Formula; System; Theory; Remark; Isotropic ⁶⁹Ga hyperfine coupling [MHz]; Principal ⁶⁹Ga hyperfine value (smallest in size) [MHz]; Principal ⁶⁹Ga hyperfine value (middle in size) [MHz]; Principal ⁶⁹Ga hyperfine value (largest in size) [MHz]
low-density amorphous InGaZnO4 (4.75 g/cm³); "Ga atom (neighbours O at 1.81, 1.86, 1.87 and 1.89 Å; nearest metal Zn at 2.94 Å; 4.55 Å from the defect) at an O vacancy holding one H (charge 0; as H on metal; the missing O was bonded to 2 In and 1 Zn; nearest metals In at 2.1 Å, Zn at 2.5 Å, In at 2.5 Å, Zn at 2.6 Å and Zn at 3.7 Å)"; HSE06 on r2SCAN geometries; "not checked against measurements; a learned potential made the glass; this method's Ga and In couplings were 30 to 70% too small in two measured radicals; the isotropic part lacks core polarization; this form is never the stable one in HSE06"; 77.9; 73.6; 73.9; 86.3
non-crystalline Ga-Zn oxide of metal composition Ga:Zn = 1:1; "Ga atom (neighbours O at 1.82, 1.82, 1.86 and 1.91 Å; nearest metal Ga at 2.99 Å; 4.97 Å from the defect) at an O vacancy holding one H (charge 0; as H on metal; the missing O was bonded to 1 Ga and 2 Zn; nearest metals Zn at 1.6 Å, Ga at 1.9 Å, Zn at 1.9 Å, Ga at 3.3 Å and Ga at 3.4 Å)"; LAK on r2SCAN geometries; "not checked against measurements; a learned potential made the glass; the isotropic part lacks core polarization; this form is never the stable one in HSE06"; 103; 97.0; 98.0; 113
amorphous oxide with a metal composition of In:Ga:Zn = 1:1:2; "Ga atom (neighbours O at 1.77, 1.82 and 1.92 Å; nearest metal In at 2.65 Å; 3.15 Å from the defect) with the most spin in its sphere at an O vacancy holding one H (charge 0; as H on metal; the missing O was bonded to 1 In and 2 Zn; nearest metals Zn at 1.7 Å, Zn at 2.0 Å, In at 2.3 Å, Zn at 3.0 Å and Zn at 3.1 Å)"; HSE06 on r2SCAN geometries; "not checked against measurements; a learned potential made the glass; this method's Ga and In couplings were 30 to 70% too small in two measured radicals; the isotropic part lacks core polarization; this form is never the stable one in HSE06"; 1240; 1166; 1171; 1382
amorphous oxide with a metal composition of In:Ga:Zn = 3:2:1; "Ga atom (neighbours O at 1.90, 1.94, 1.96 and 1.97 Å; nearest metal In at 2.94 Å; 1.96 Å from the defect) at an O vacancy with one H 2.8 Å away (charge 0; as H on metal; the missing O was bonded to 1 In, 1 Ga and 2 Zn; the metals nearest to the vacant site are Ga at 2.0 Å, In at 2.0 Å, Zn at 2.2 Å, Zn at 2.5 Å and In at 3.6 Å)"; DFT-r2SCAN; "not checked against measurements; a learned potential made the glass; it may ionize in a larger cell; this method's Ga and In couplings were 30 to 70% too small in two measured radicals; the isotropic part lacks core polarization; this form is never the stable one in HSE06"; 781; 751; 752; 839
amorphous oxide with a metal composition of In:Ga:Zn = 1:3:2; "Ga atom (neighbours O at 1.84, 1.84 and 1.87 Å; nearest metal Zn at 2.79 Å; 1.93 Å from the defect) with the most spin in its sphere at an O vacancy with one H 3.9 Å away (charge 0; as H on metal; the missing O was bonded to 2 Ga and 1 Zn; the metals nearest to the vacant site are Zn at 1.4 Å, Ga at 1.9 Å, Ga at 2.3 Å, Zn at 3.1 Å and Zn at 3.7 Å)"; HSE06 on r2SCAN geometries; "not checked against measurements; a learned potential made the glass; this method's Ga and In couplings were 30 to 70% too small in two measured radicals; the isotropic part lacks core polarization; this form is never the stable one in HSE06"; 1448; 1371; 1374; 1599